First-principles data

- ferroelectric Pca2_1 ZrO2(001) film sandwiched between W(110) electrodes under short-circuit conditions, 8 cation planes thick, bcc W strained to fit the film, abrupt single-domain model, polarization counted from cubic fluorite, with 1 O removed for each outermost cation at its top interface, polarized toward the top interface: PBEsol with a finer k-mesh on r2SCAN+rVV10 geometries (remark: not checked against measurements; includes any change in the interface's reconstruction) uncorrected oxygen removal energy at the stoichiometric interface with respect to O2 at 0 K 4.52 eV per O removed